RbS3Sb (P2_1); HSE06's gap, shifted by Allen-Heine-Cardona theory (r²SCAN) and a learned potential's expansion (of a structure that only it relaxed); Eg (300 K, r2SCAN phonons): 2.16 eV